Calculated properties

rev-vdW-DF2 gives the band of the O-H stretch of weakly hydrogen-bonded OH bonded to In and Si (one mode per cell) at the reacting site after the step O-SiMe3* + InMe3 → O-InMe2* + SiMe4 (earlier: SiMe3(NMe2) binds at O-H and loses NMe2 as HNMe2) on α-cristobalite SiO2(101) with a single-silanol density of 4.9 nm⁻² (simulation cell of 1.6 nm²) (remark: such values missed their lab check in r2SCAN+rVV10; the product may have lower forms) a harmonic wavenumber of 3440 cm-1.